We ran r2SCAN shifted to the HSE06 gap on Cs₄PdGe₂O₇ (P-1) and found that its threshold energy for direct absorption of 1 per micrometer is 5.20 eV, its theoretical absorption threshold measured from the band-gap energy is 1.24 eV, its threshold energy for direct absorption of 10 per micrometer is 5.48 eV, its direct contribution to the absorption coefficient at 589 nm is 0.00 per μm and its η_max of an ideal 0.5 μm thick solar cell (direct transitions only) is 0.0 %.
We ran r2SCAN shifted to the HSE06 gap on Rb₂Cu(CO₃)₂ (C2/m) and found that its threshold energy for direct absorption of 1 per micrometer is 3.84 eV, its theoretical absorption threshold measured from the band-gap energy is 0.10 eV, its threshold energy for direct absorption of 10 per micrometer is 3.84 eV, its direct contribution to the absorption coefficient at 589 nm is 0.00 per μm and its η_max of an ideal 0.5 μm thick solar cell (direct transitions only) is 0.2 %.
When NaGdCoWO₆ (P2₁) is calculated with r2SCAN+U shifted to the HSE06 gap, the threshold energy for direct absorption of 1 per micrometer is 3.88 eV, the theoretical absorption threshold measured from the band-gap energy is 0.19 eV, the threshold energy for direct absorption of 10 per micrometer is 4.27 eV, the direct contribution to the absorption coefficient at 589 nm is 0.00 per μm and the η_max of an ideal 0.5 μm thick solar cell (direct transitions only) is 0.2 %.
We ran r2SCAN shifted to the HSE06 gap on Ac₂O₃ (P-3m1) and found that its threshold energy for direct absorption of 1 per micrometer is 5.30 eV, its theoretical absorption threshold measured from the band-gap energy is 0.36 eV, its threshold energy for direct absorption of 10 per micrometer is 5.58 eV, its direct contribution to the absorption coefficient at 589 nm is 0.00 per μm and its η_max of an ideal 0.5 μm thick solar cell (direct transitions only) is 0.0 %.